Computed values

1. •N≡Ga3 center near the interface of Al2SiO5 on GaN(0001), 1.1 Å into the GaN from interface 2, the N face, (000-1), of GaN against Al2SiO5, total charge +1, reaction: among the atoms of N-H + H on an anion, a step that breaks N-H and O-H and forms N-H and O-H: HSE06 (remark: one path at one site in one model; a more direct path may be much lower; more than one step, with one saddle converged; not checked against measurements) ETS relative to isolated DB⁰ + H2(g) + h⁺ at the GaN VBM -2.56 eV